Simulation summary

1. F2HfO [R-3m]: r2SCAN, of the electrons alone, at long wavelengths refractive index 1.593, birefringence Δn 0.028